With rev-vdW-DF2, we obtain for a 5-atom Cu cluster on bare Si(100), with buckled dimers (p(2×2)) (lowest form found, unreacted with the surface) (remark: the same calculation in r2SCAN+rVV10 missed its lab check; an atom lies within the surface; rests on an intact structure that is metastable against reacting with the surface) an energy to detach one atom as an isolated adatom of 0.35 eV.
Calculations on a 5-atom Al cluster on hydroxylated α-Al2O3(0001), with 15.3 bridging OH per nm² (lowest form found, unreacted with the surface) with r²SCAN+rVV10 (remark: this method missed its lab check; may include a change of the surface itself; rests on an intact structure that is metastable against reacting with the surface) yield an energy to detach one atom as an isolated adatom of 1.98 eV.